DFT results

At the PET-OMat-S (machine-learned potential) level, ZrTiMoC (P-6m2) (remark: without LO-TO splitting) shows a highest zone-center phonon of 585 cm-1.